Calculated properties

Formula  Space group  Functional  ε2^inter(0.5 eV)  ε2^inter(0.75 eV)  ε2^inter(1 eV)  ε2^inter(1.25 eV)  ε2^inter(1.5 eV)  ε2^inter(2 eV)
PdAgZn2  P4/mmm  r²SCAN  44  18  7.1  3.2  2.1  1.7